Computed values

[DFT (r2SCAN)] ordered YAgTe₁.₅Se₀.₅ [Cm, no. 8]: mean distance from Se to its 5 nearest neighbours = 2.871 Å, mean distance from Te to its 5 nearest neighbours = 2.992 Å
[DFT (r2SCAN)] Ac₄N₂TeSeI₂ [Cm, no. 8]: mean distance from Se to its 5 nearest neighbours = 3.227 Å, mean distance from Te to its 5 nearest neighbours = 3.319 Å